amorphous InGaZnO4, In atom (neighbours O at 2.02, 2.05, 2.06, 2.08 and 2.63 Å; nearest metal Ga at 3.14 Å), defect-free, quenched sample 7 / LAK ΔSCF on r2SCAN geometries (remark: not checked against measurements; a learned potential made the glass) / In 3d core-level binding energy shift relative to the In average in the defect-free film -0.28 eV
a-In-Ga-O (cation ratio In:Ga = 3:1), In atom (with a share of the trapped electrons; neighbours O at 2.11, 2.20, 2.24 and 2.31 Å; nearest metal In at 2.71 Å; 4.65 Å from the defect) at an O vacancy holding one H (charge -1; as H on metal; the missing O was bonded to 2 In and 2 Ga; nearest metals Ga at 2.0 Å, In at 2.2 Å, In at 2.4 Å, Ga at 2.5 Å and Ga at 3.3 Å) / HSE06 ΔSCF on r2SCAN geometries (remark: not checked against measurements; a learned potential made the glass; it may ionize in a larger cell; metals trap two of the electrons, and in HSE06 such forms are almost never as stable as charge +1; includes a lasting rearrangement of the glass; without the cell's charged background, about 0.2 eV higher per unit of positive charge) / In 3d core-level binding energy shift relative to the In average in the defect-free film -0.89 eV
a-In–Ga–Zn–O with cation ratio In:Ga:Zn = 2:1:1, nearest metal to an H on metal at an O vacancy holding two H (charge 0) / LAK ΔSCF on r2SCAN geometries (remark: not checked against measurements; a learned potential made the glass; some sites include a lasting rearrangement of the glass) / XPS binding-energy shift of In 3d from the indium average in the defect-free film (highest value among 5 sites where the probed atom is In) 0.64 eV / 1σ spread of the In 3d core-level binding-energy shift over 5 sites where that atom is In 0.21 eV
amorphous In-Zn oxide (In:Zn = 1:3), In atom (with a share of the trapped electrons; neighbours O at 2.20, 2.21, 2.32 and 2.32 Å; nearest metal Zn at 2.87 Å; 1.9 Å from the defect) at an O vacancy (charge 0; the missing O was bonded to 1 In and 3 Zn; nearest metals Zn at 1.7 Å, In at 1.9 Å, Zn at 1.9 Å, Zn at 2.2 Å and Zn at 3.0 Å) / LAK ΔSCF on r2SCAN geometries (remark: not checked against measurements; a learned potential made the glass; it may ionize in a larger cell) / In 3d core-level binding energy shift relative to the In average in the defect-free film -0.50 eV
amorphous Al2O3 on amorphous In3GaZn2O8, In atom (bonded to 5 O at 2.10 to 2.25 Å; 0.7 Å into the amorphous In3GaZn2O8 from the interface) in a stack / HSE06 ΔSCF (remark: atoms' shifts narrowly missed their lab check; one small model of the interface) / ΔBE(In 3d) vs. the amorphous In3GaZn2O8 interior mean 0.66 eV
a-In2O3, In atom (neighbours O at 2.08, 2.14, 2.18, 2.22, 2.31 and 2.37 Å; nearest metal In at 3.32 Å), pristine structure from quench run 1 / LAK ΔSCF on r2SCAN geometries (remark: not checked against measurements; a learned potential made the glass) / In 3d core-level binding energy shift relative to the In average in the defect-free film -0.02 eV
amorphous SiO2 on amorphous InGaZnO4, In atom (bonded to 4 O at 1.95 to 2.20 Å; 3.1 Å from the defect's centre; 0.7 Å into the amorphous SiO2 from the interface) at an O vacancy with added H (charge +3; 1.2 Å into the amorphous InGaZnO4 from the interface) in a stack / PBEsol ΔSCF on HSE06 geometries (remark: atoms' shifts narrowly missed their lab check; one small model of the interface; includes a wider rearrangement of the stack; atoms move off their sites; the passivant doesn't stay bonded at the defect; a final state kept from drawing electrons into an empty level; includes this model's interface dipole) / In 3d binding energy shift relative to the average inside the defect-free amorphous InGaZnO4 1.70 eV / initial-state In 3d CLS vs. the mean line of the defect-free a-InGaZnO4 interior 1.49 eV / ΔBE(In 3d), final-state component, w.r.t. avg. BE inside defect-free a-InGaZnO4 0.21 eV
a-In–Ga–Zn–O with cation ratio In:Ga:Zn = 3:1:1, In atom (with a share of the trapped electrons; neighbours O at 2.16, 2.20, 2.25 and 2.27 Å; nearest metal In at 2.78 Å; 1.99 Å from the defect) at an O vacancy holding one H (charge -1; as H on metal; the missing O was bonded to 3 In; nearest metals In at 1.8 Å, In at 2.0 Å, In at 2.5 Å, Zn at 2.6 Å and In at 3.6 Å) / LAK ΔSCF on r2SCAN geometries (remark: not checked against measurements; a learned potential made the glass; metals trap two of the electrons, and in HSE06 such forms are almost never as stable as charge +1; without the cell's charged background, about 0.2 eV higher per unit of positive charge) / In 3d core-level binding energy shift relative to the In average in the defect-free film -0.33 eV
a-In–Ga–Zn–O with cation ratio In:Ga:Zn = 3:2:1, In atom (neighbours O at 2.14, 2.16, 2.16, 2.18 and 2.24 Å; nearest metal Ga at 3.12 Å; 2.05 Å from the defect) at an O vacancy (charge +2; the missing O was bonded to 2 In and 1 Ga; nearest metals In at 2.0 Å, In at 2.4 Å, Ga at 2.6 Å, Ga at 3.0 Å and Ga at 3.4 Å) / LAK ΔSCF on r2SCAN geometries (remark: not checked against measurements; a learned potential made the glass; without the cell's charged background, about 0.2 eV higher per unit of positive charge) / In 3d core-level binding energy shift relative to the In average in the defect-free film 0.41 eV
a-In-Ga-O (cation ratio In:Ga = 1:1), In atom (with a share of the trapped electrons; neighbours O at 2.06, 2.20, 2.32, 2.38 and 2.46 Å; nearest metal In at 2.96 Å; 2.99 Å from the defect) at interstitial H (charge -1; as a hydroxyl; nearest metals In at 2.4 Å, In at 2.5 Å, Ga at 2.8 Å, In at 2.9 Å and In at 3.0 Å) / r2SCAN ΔSCF (remark: not checked against measurements; a learned potential made the glass; it may ionize in a larger cell; metals trap two of the electrons, and in HSE06 such forms are almost never as stable as charge +1; includes a lasting rearrangement of the glass; without the cell's charged background, about 0.2 eV higher per unit of positive charge) / In 3d core-level binding energy shift relative to the In average in the defect-free film -0.70 eV
amorphous In-Zn oxide (In:Zn = 1:1), metal atom (of those within 4 Å) whose 1s level changes most at interstitial H (charge +1) / HSE06 ΔSCF on r2SCAN geometries (remark: not checked against measurements; a learned potential made the glass; without the cell's charged background, about 0.2 eV higher per unit of positive charge; most sites include a lasting rearrangement of the glass) / average In 3d binding energy shift for 8 sites occupied by In, with respect to the In average in the defect-free film 0.15 eV / In 3d BE shift vs. the defect-free film's In mean (lowest of 8 In sites) -0.01 eV / XPS binding-energy shift of In 3d from the indium average in the defect-free film (highest value among 8 sites where the probed atom is In) 0.40 eV / avg. ΔBE(In 3d) (4 sites bonded to 5 O, vs. mean In BE of the defect-free film) 0.15 eV / avg. ΔBE(In 3d) (4 sites bonded to 6 O, vs. mean In BE of the defect-free film) 0.15 eV
a-In–Ga–Zn–O with cation ratio In:Ga:Zn = 10:1:1, In atom (neighbours O at 2.05, 2.05, 2.11, 2.28 and 2.31 Å; nearest metal Zn at 3.06 Å; 2.58 Å from the defect) at an O vacancy (charge +2; the missing O was bonded to 2 In and 1 Zn; nearest metals In at 2.1 Å, Zn at 2.2 Å, In at 2.6 Å, In at 3.3 Å and In at 3.4 Å) / HSE06 ΔSCF on r2SCAN geometries (remark: not checked against measurements; a learned potential made the glass; without the cell's charged background, about 0.2 eV higher per unit of positive charge) / In 3d core-level binding energy shift relative to the In average in the defect-free film 0.21 eV
a-In–Ga–Zn–O with cation ratio In:Ga:Zn = 4:2:3, In atom (with a share of the trapped electrons; neighbours O at 2.08, 2.11 and 2.13 Å; nearest metal Zn at 2.63 Å; 3.43 Å from the defect) at interstitial H (charge -1; as a hydroxyl; nearest metals Zn at 2.3 Å, Zn at 2.3 Å, Zn at 2.5 Å, In at 2.7 Å and In at 3.1 Å) / HSE06 ΔSCF on r2SCAN geometries (remark: not checked against measurements; a learned potential made the glass; it may ionize in a larger cell; metals trap two of the electrons, and in HSE06 such forms are almost never as stable as charge +1; without the cell's charged background, about 0.2 eV higher per unit of positive charge) / In 3d core-level binding energy shift relative to the In average in the defect-free film -1.01 eV
a-In–Ga–Zn–O with cation ratio In:Ga:Zn = 1:1:2, In atom (with a share of the trapped electrons; neighbours O at 2.12, 2.20, 2.35, 2.39 and 2.44 Å; nearest metal In at 2.74 Å; 2.7 Å from the defect) at interstitial H (charge -1; as a hydroxyl; nearest metals Ga at 2.4 Å, In at 2.7 Å, In at 2.8 Å, Zn at 3.0 Å and In at 3.0 Å) / HSE06 ΔSCF on r2SCAN geometries (remark: not checked against measurements; a learned potential made the glass; it may ionize in a larger cell; metals trap two of the electrons, and in HSE06 such forms are almost never as stable as charge +1; includes a lasting rearrangement of the glass; without the cell's charged background, about 0.2 eV higher per unit of positive charge) / In 3d core-level binding energy shift relative to the In average in the defect-free film -0.25 eV
a-In-Ga-O (cation ratio In:Ga = 1:2), In atom (with a share of the trapped electrons; neighbours O at 2.21, 2.32 and 2.37 Å; H at 2.26 Å; nearest metal Ga at 3.14 Å; 2.02 Å from the defect) at an O vacancy holding one H (charge -1; as H on metal; the missing O was bonded to 1 In and 3 Ga; nearest metals In at 2.0 Å, Ga at 2.1 Å, Ga at 2.2 Å, Ga at 2.4 Å and Ga at 3.2 Å) / HSE06 ΔSCF on r2SCAN geometries (remark: not checked against measurements; a learned potential made the glass; metals trap two of the electrons, and in HSE06 such forms are almost never as stable as charge +1; without the cell's charged background, about 0.2 eV higher per unit of positive charge) / In 3d core-level binding energy shift relative to the In average in the defect-free film -0.52 eV
amorphous HfO2 film on amorphous InGaZn4O7, In atom (bonded to 6 O at 2.11 to 2.32 Å; 7.1 Å into the amorphous InGaZn4O7 from the interface) in a stack / r2SCAN ΔSCF on HSE06 geometries (remark: atoms' shifts narrowly missed their lab check; one small model of the interface) / ΔBE(In 3d) vs. the amorphous InGaZn4O7 interior mean -0.12 eV